We ran r2SCAN on LaNi<sub>2</sub>H<sub>6</sub> (P6/mmm, #191) and found that its atomic volume is 8.4 Å³/atom.
When ordered PbHf<sub>0.5</sub>Zr<sub>0.5</sub>O<sub>3</sub> (R3, #146) is calculated with derived from r2SCAN and from the RPA on formation and cohesion (on r2SCAN's orbitals), the absolute deviation of the functional's formation energy E<sub>f</sub> from the RPA value is 0.016 eV/atom.
We ran r2SCAN on MgIn<sub>2</sub>N<sub>2</sub> (R-3m, #166) and found that its shear modulus is 63 GPa and its modulus of elasticity in tension is 160 GPa.
We ran HSE06 on Bi<sub>24</sub>V<sub>2</sub>O<sub>41</sub> (P222, #16) and found that its formation energy per atom is -1.27 eV/atom.